{"formula": "(0 1 3) YbMgGe surface", "sg": "Pnma", "xc": "DFT-r2SCAN", "work function Φ [eV]": 3.4}
{"formula": "(1 0 0) half-Heusler ScAuSn surface", "sg": "F-43m", "xc": "DFT-r2SCAN", "work function Φ [eV]": 3.9}
{"formula": "Ti4MoRe5", "sg": "P4/mmm", "case": "(101) surface", "xc": "DFT-r2SCAN", "work function Φ [eV]": 3.7}
{"formula": "(1 0 0) LaYAl4 surface", "sg": "F-43m", "xc": "DFT-r2SCAN", "work function Φ [eV]": 3.2}